First-principles data

- Zn2CoTi3 in P4/mmm, no. 123: r²SCAN net magnetization 0.19 T, spin polarization ratio at the Fermi level 72 %
- C12H14Br2N2O4Zn in P-1, no. 2: r²SCAN+rVV10 average QTAIM atomic volume of N 9.8 Å3, average QTAIM atomic volume of H 5.9 Å3, average QTAIM atomic volume of Zn 12.2 Å3, average QTAIM atomic volume of C 9.8 Å3, average QTAIM atomic volume of O 14.6 Å3, average QTAIM atomic volume of Br 40.1 Å3
- Pd5La3 in Cmcm, no. 63: r²SCAN shortest Pd–Pd bond length 2.77 Å, La–Pd nearest-neighbor distance 2.88 Å
- AlIr2MgLa2 in Ibam, no. 72: r²SCAN real part ε1 of the complex permittivity for 633 nm light -2.9, imaginary part of the relative permittivity at 633 nm 15
- Np2ScBa3O9 in Cm, no. 8: r²SCAN+U cell volume per atom 16.0 Å³/atom
- Y2Ag2Al3 in C2/m: r²SCAN G 50.5 GPa, modulus of elasticity in tension 127 GPa, Poisson's coefficient ν 0.25, theoretical density 5.49 g/cm^3, incompressibility K 85.5 GPa, universal anisotropy 0.16
- Rh2Y7Te2 in Imm2, no. 44: r²SCAN DOS(EF) 0.66 per eV per atom
- Au5Si in Cm, no. 8: r²SCAN real part ε1 of the complex permittivity for 633 nm light -11, imaginary part of the relative permittivity at 633 nm 22
- CaIrAs in P213: r²SCAN unscreened plasma energy of the conduction electrons 2.67 eV, ħω of the lowest plasmon 13.42 eV, solar absorptance αs (opaque) 49 %, VLT (10 nm film) 22 %, average interband dielectric loss factor ε″ over the 800–2500 nm band 24
- GaAuSc2 in P4/mmm, no. 123: r²SCAN Sc 3d PDOS per atom integrated over occupied states 1.9, mean energy of the filled scandium 3d states measured from the Fermi level -2.23 eV, Au 5d PDOS per atom integrated over occupied states 9.6, mean energy of the filled gold 5d states measured from the Fermi level -5.23 eV, Ga 4s PDOS per atom integrated over occupied states 1.3, mean energy of the filled gallium 4s states measured from the Fermi level -6.60 eV
- Ca3ScMg4 in P4/mmm: r²SCAN ΔEf -0.05 eV/atom
- La4MgZn5 in P4/mmm: r²SCAN G 21.0 GPa, modulus of elasticity in tension 55.1 GPa, Poisson's coefficient ν 0.31, theoretical density 6.08 g/cm^3, incompressibility K 48.7 GPa, universal anisotropy 0.75
- AlPd8Te2 in C2/m, no. 12: r²SCAN ΔEf -0.41 eV/atom
- Au8Ag4Ca in I4/mmm, no. 139: r²SCAN DOS(EF) 0.24 per eV per atom
- PaCe2Ba3P6 in C2/m, no. 12: r²SCAN+rVV10 mean Bader effective charge QB of Ba 1.33 e, mean Bader effective charge QB of Ce 1.74 e, mean Bader effective charge QB of Pa 2.02 e, mean Bader effective charge QB of P -1.58 e
- Hf4IrAg in P4/mmm: r²SCAN real part ε1 of the complex permittivity for 633 nm light 4.8, imaginary part of the relative permittivity at 633 nm 20